formula & symmetry & case & method & result \\
\hline
YMoO3 & Pnma & at 300 K & r²SCAN+U & cutoff frequency for 50% of the phonon heat transport 91 1/cm; cutoff frequency for 90% of the phonon heat transport 446 1/cm \\
PdSe$_6$Br$_2$ & P$\bar{1}$, #2 & - & HSE06+SOC & Seebeck coefficient α (undoped, direction of maximum σ, T = 900 K) -706 μV K⁻¹; 900 K undoped thermopower along the axis of second-highest σ 103 μV K⁻¹; intrinsic Seebeck coefficient along the least conductive principal axis at 900 K 650 μV K⁻¹ \\